Simulation summary

[r2SCAN+rVV10] Nb on Zr's site in free-standing monolayer 1T-ZrS2 (remark: such values missed their lab check): (2-/-) defect level above the top of the valence band = 1.90 eV, (2-/-) defect level below the bottom of the conduction band = -0.36 eV, (-1/-2) transition level referenced to vacuum = -4.90 eV
[DFT-HSE06] InAl7N8 (space group Cm), Mo replacing Al (MoAl), chemically ordered alloy, 4b site, 4 N neighbors, mean bond length 1.90 Å: Mo–N nearest-neighbour bond length for charge 0 = 2.03 Å, Mo off-site displacement, q = 0 = 0.10 Å, Mo–N nearest-neighbour bond length for charge -1 = 2.10 Å, Mo off-site displacement, q = -1 = 0.11 Å
[r2SCAN+rVV10 + harmonic transition-state theory on rescaled r2SCAN geometries and vibrations] Ir (space group Fm-3m), C migration by the interstitial mechanism, under 1 bar each of CH4 and H2, as if the solution stayed dilute and no compound formed (remark: the same calculation in r2SCAN missed its lab check on diffusivities): log₁₀ of the permeability Φ (atoms m⁻¹ s⁻¹) at 100 °C = -42.7, log₁₀ of the permeability Φ (atoms m⁻¹ s⁻¹) at 400 °C = -11.3, log₁₀ of the permeability Φ (atoms m⁻¹ s⁻¹) at 800 °C = 3.6
[harmonic transition-state theory on RPBE//rev-vdW-DF2] the reaction SiFCH3* → CH3* + SiF* on Mo(110): log10 k_f(200 °C) in s⁻¹ = 9.1, log10 k_f(300 °C) in s⁻¹ = 9.8, log10 k_f(400 °C) in s⁻¹ = 10.3, log10 of the site-normalized backward rate constant in s⁻¹ at unit coverages, 300 °C = 4.1
[transition-state theory on r2SCAN+rVV10] amorphous HfO2 with 6.7 OH per nm², reaction HCOOH → O2CH* + H* (by O-H scission), 1.19 nm² cell, gas at 10 Pa (remark: this method missed its lab check on sticking probabilities; one patch of a glass that a learned potential made; other bonds change too; the product can fall back, so it assumes a further step that takes 1 s; the saddle may be that of another motion; with estimated vibrations): log10(r_net / s⁻¹) per site at 150 °C, competing reactions neglected = 3.6, log10(r_net / s⁻¹) per site at 250 °C, competing reactions neglected = 1.6, log10(r_net / s⁻¹) per site at 350 °C, competing reactions neglected = -0.8, log10(r_net / s⁻¹) per site at 450 °C, competing reactions neglected = -2.6
[B2GP-PLYP-D3(BJ)//ωB97X-D3(BJ)] the gas-phase dissociative electron attachment e⁻ + ZnEt(iBu) → Zn(iBu) + C2H5⁻ (remark: not checked against measurements): thermochemical threshold at 0 K = 3.11 eV
[r2SCAN+rVV10] bare NiSi(010), in the setting Pnma, whose b is the shortest axis, O atom (in CO; bonded to C) of reacted Mo(CO)6 (split into C5MoO5 (on Ni and Si) and CO (on Ni)), coverage 0.89 per nm² (remark: the thin slab distorts; the surface is metastable, as it has a lower form; other products may be lower): internuclear distance of the oxygen-carbon bond = 1.14 Å, perpendicular height above the outermost heavy atom of the adsorbate-free substrate = 3.1 Å
[DD-PBE0 + transition-state theory with r2SCAN prefactors] interstitial H in a non-crystalline In-Ga-Zn mixed oxide (In:Ga:Zn = 10:1:1 by moles of metal), sample #3, 177 atoms (remark: a learned potential made the glass; the activation energy is too high, to judge by measurements): activation energy of the defect diffusion coefficient, charge +1, 100–400 °C = 1.25 eV, log10 of the frequency factor D_0 for diffusion in cm²/s, charge +1, 100–400 °C = -1.1
[ωB97X-D3(BJ)] gaseous CrCl3⁺, triplet, cation of: chromium trichloride: min. Cr-Cl distance (centre to ligand) = 2.021 Å, largest Cr–Cl separation between centre and ligand = 2.035 Å, Cl-Cr-Cl bond angle (min.) = 114 degrees, largest ∠Cl–Cr–Cl = 123 degrees
[DFT-HSE06] O vacancy near the interface of SiO2 on the polar faces of 4H-SiC, 3.4 Å into the a-SiO2 from interface 1, (0001) Si face of 4H-SiC in contact with SiO2, bonded to 2 Si (remark: one site in one model; a metastable level; this method missed its lab check): thermodynamic transition level ε(+2/+1) relative to the 4H-SiC valence band maximum = 1.18 eV, +2/+1 transition level below the CBM of 4H-SiC = 1.95 eV, Fermi level above the amorphous SiO2 VBM at which charge states +2 and +1 have equal formation energy = 3.49 eV, depth of the (+2/+1) defect level below the conduction band edge of amorphous SiO2 = 3.98 eV, thermodynamic transition level ε(+1/0) relative to the 4H-SiC valence band maximum = 0.62 eV, +1/0 transition level below the CBM of 4H-SiC = 2.51 eV
[transition-state theory on rev-vdW-DF2//r2SCAN+rVV10] bare Co(0001), bis(ethylcyclopentadienyl)ruthenium adsorbed on a full inhibitor layer of bis(dimethylamino)dimethylsilane (bound by SiMe2(NMe2)2 → SiC6H17N2* + ½ H2; 0.7 per nm²), 1.47 nm² cell, gas at 10 Pa (remark: not checked against measurements; the inhibitors move aside, over an unknown barrier; with estimated vibrations): base-10 logarithm of the equilibrium fractional coverage of the intact adsorbate at 250 °C, without reactions = -8.0
[ωB97M-V//ωB97X-D3(BJ)] gaseous Rh(acac)(cod), name: (acetylacetonato)(1,5-cyclooctadiene)rhodium: Rh 4d contribution to the hole orbital after ionisation without geometry relaxation = 85 %, Rh 5s contribution to the hole orbital after ionisation without geometry relaxation = 5 %, O 2p contribution to the hole orbital after ionisation without geometry relaxation = 4 %, RMS radius of the vertically ionized orbital = 1.2 Å
[PBE0-D3(BJ)//ωB97X-D3(BJ)] gaseous WHCl2⁺, triplet, cation of: dichlorohydridotungsten (remark: the singlet is spin-contaminated, so the true gap is probably about twice this): E(singlet) − E(triplet) = 0.38 eV
[r2SCAN+rVV10] ZrCl4/Cu2O(111) adsorption system with a bare substrate, associative (non-dissociative) adsorption at 0.81 nm⁻² (remark: partly dissociated, with a bond stretched by over 18%; the gap nearly closes, so it's sensitive to the cell and method; a bond of the surface opens): shortest Cl-Cu bond length between adsorbate and surface = 2.13 Å, shortest Zr-O bond length between adsorbate and surface = 1.87 Å, largest Zr-Cl bond length change upon adsorption = 0.613 Å
[r2SCAN+rVV10] manganese-doped tetragonal HfO2 (space group P42/nmc) with Mn on 9.38% of its cation sites and compensating vacancies on 4.69% of its O sites, fully relaxed, single Hf29Mn3O61 SQS (remark: this method missed its lab check; the polar phase is strongly distorted; the tetragonal cell is distorted, and is tetragonal only on average): relative energy (polar Pca2_1 phase = 0) = -11.1 meV per formula unit
[rev-vdW-DF2] HN(CH3)2 adsorbed on Si-terminated PtSi(011) (axes b < a < c) (remark: this method missed its lab check): adsorption energy E_ads (negative = bound) = -1.67 eV, E_f [CH4(g)/NH3(g)/H2(g) reference] = 0.22 eV
[PBEsol (partly with r2SCAN force constants) + T-matrix and Boltzmann transport] zinc-blende GeSi (space group F-43m), Re replacing Si (ReSi), modeled as ordered, q = -1 defects at 1E20/cm³, no phonon scattering by electrons or holes (remark: the same calculation in r2SCAN missed its lab check on dopants that give free carriers; the real, disordered material conducts heat much less well): average phonon-defect relaxation rate 1/τ at 0.5 THz, force-constant change only = 0.011 ns⁻¹, average phonon-defect relaxation rate 1/τ at 1 THz, force-constant change only = 0.20 ns⁻¹, average phonon-defect relaxation rate 1/τ at 1.5 THz, force-constant change only = 1.5 ns⁻¹, average phonon-defect relaxation rate 1/τ at 2 THz, force-constant change only = 19 ns⁻¹, average phonon-defect relaxation rate 1/τ at 3 THz, force-constant change only = 70 ns⁻¹, average phonon-defect relaxation rate 1/τ at 4 THz, force-constant change only = 56 ns⁻¹
[r2SCAN+rVV10] P21/c ZrO2 co-doped with 6.25% Y on the cation sublattice and 3.12% F on the anion sublattice, fully relaxed, single Zr30Y2O62F2 SQS (remark: not checked against measurements): relative energy (polar Pca2_1 phase = 0) = -25.8 meV per formula unit
[binary-encounter-Bethe (BEB) theory on Hartree-Fock orbitals with an ωB97M-V threshold] gaseous Ta(O)Me2, name: dimethyloxotantalum (remark: not checked against measurements; Hartree-Fock's electronic state may differ from DFT's): peak total electron-impact ionisation cross-section = 11.9 Å², electron energy E_max at peak ionization cross section = 76 eV
[rev-vdW-DF2//r2SCAN+rVV10] amorphous Si3N4 slab bearing 4.3 NH2 and 4.3 NH per square nanometer of surface, etch step (*N)3Si(NH2) + HF(g) + H2O(g) → (*N)2SiF(NH2) + *NH + H2O(g) (HF breaking the Si-N back bond, with H2O as the proton's relay), Si site with initial Si-N bond lengths of 1.72, 1.75, 1.77 and 1.77 Å, cleavage of the 1.77 Å bond, 1.16 nm² surface cell (remark: not checked against measurements; one patch of a glass that a learned potential made; one site of one small amorphous model; the surface is metastable, as it has a lower form): pre-reaction coadsorption energy of the two molecules (negative values indicate binding) = -1.32 eV
[PBE0-D3(BJ)//ωB97X-D3(BJ)] gas-phase dissociative ionization e⁻ + W(C2Me2)(CO)4 → W(C2Me2)(CO)3 + CO⁺ + 2 e⁻, C2Me2: 2-butyne (remark: not checked against measurements): thermochemical threshold at 0 K = 15.99 eV
[transition-state theory on optB88-vdW//r2SCAN+rVV10] Si(100)-(2×1):H with one H per dimer atom, reaction Si-H* + Mo(C6H6)2 → Si-Mo(C6H6)(C6H6·H)*, 1.18 nm² supercell, gas pressure 10 Pa (remark: r2SCAN+rVV10 missed its lab check on sticking probabilities; a lower path may exist; with estimated vibrations): log10 of the rate constant from the adsorbed state in s⁻¹ at 250 °C = -6.8
[HSE06 at r2SCAN's lattice] 4H-silicon carbide, H–As complex (H_i–As_Si), 4H polytype, charge 0, Cs symmetry, local vibrational mode: the 3rd highest of 3: mode frequency (harmonic) = 1448 1/cm
[RPBE on rescaled r2SCAN geometries] tantalum mononitride (TaN) (space group P-6m2), unsupported Ø 0.75 nm nanowire with [2-1-10] axial orientation, made, 12 atoms/cell, cell formula Ta6N6 (remark: functionals differ widely on its moments): electronic density of states at the Fermi energy, N(E_F) = 0.655 states/(eV atom)